DFT results

When RePbO₄Cl in Pmn2₁, #31 is calculated with r²SCAN, the mean Bader basin volume (Pb) is 22.2 Å³, the mean Bader basin volume (Re) is 10.9 Å³, the mean Bader basin volume (O) is 15.0 Å³ and the mean Bader basin volume (Cl) is 28.7 Å³.